β-MgMoO4 [C2/m]
functional: r²SCAN
total magnetic moment per atom: 0.00 μ_B/atom

matlockite-type BaBrF [P4/nmm]
functional: r2SCAN+rVV10
total magnetic moment per atom: 0.00 μ_B/atom

VMn [P4/nmm]
functional: PBE
total magnetic moment per atom: 0.00 μ_B/atom

Tb2Ni2Cd3 [Cmmm]
functional: r²SCAN
remark: 4f moments left out
total magnetic moment per atom: 0.00 μ_B/atom

ThIr3Si2 [Imma]
functional: r²SCAN
total magnetic moment per atom: 0.05 μ_B/atom

TlScS2 [R-3m]
functional: r2SCAN+rVV10
total magnetic moment per atom: 0.00 μ_B/atom

BaPtZn [P63/mmc]
functional: r2SCAN+rVV10
total magnetic moment per atom: 0.00 μ_B/atom

AcTcGe [P4/nmm]
functional: r2SCAN+rVV10
total magnetic moment per atom: 0.00 μ_B/atom

CsNaPd4Ge4 [Pmc21]
functional: r²SCAN
total magnetic moment per atom: 0.00 μ_B/atom

CaCoSi [P4/nmm]
functional: r2SCAN+rVV10
total magnetic moment per atom: 0.00 μ_B/atom

YThNi4 [P4/nmm]
functional: r²SCAN
total magnetic moment per atom: 0.00 μ_B/atom

Na2Ba2UO2S4 [P-1]
functional: r²SCAN
total magnetic moment per atom: 0.00 μ_B/atom

Ag7Sb [Pmmn]
functional: r²SCAN
total magnetic moment per atom: 0.00 μ_B/atom

A15 Ta3Sb
functional: r2SCAN+rVV10
total magnetic moment per atom: 0.00 μ_B/atom

ErNi2B2 [C2/c]
functional: r²SCAN
remark: 4f moments left out
total magnetic moment per atom: 0.00 μ_B/atom

BaGaSiH [P3m1]
functional: r²SCAN
total magnetic moment per atom: 0.00 μ_B/atom

Y2Ir3Si [P63/mmc]
functional: PBEsol
total magnetic moment per atom: 0.00 μ_B/atom

Mg2PtZn [Fm-3m]
functional: r²SCAN
total magnetic moment per atom: 0.00 μ_B/atom

Zr2AsTe2 [R-3m]
functional: r²SCAN
total magnetic moment per atom: 0.00 μ_B/atom

Re2Ir2B5 [P63/mmc]
functional: r²SCAN
total magnetic moment per atom: 0.00 μ_B/atom

LuHfF7 [P21]
functional: r²SCAN
total magnetic moment per atom: 0.00 μ_B/atom

CsRu4As3 [P4/mmm]
functional: r2SCAN+rVV10
total magnetic moment per atom: 0.00 μ_B/atom

Co2GaAl [Fm-3m]
functional: r²SCAN
total magnetic moment per atom: 0.00 μ_B/atom

BiCd2GaO6 [R3]
functional: r²SCAN
total magnetic moment per atom: 0.00 μ_B/atom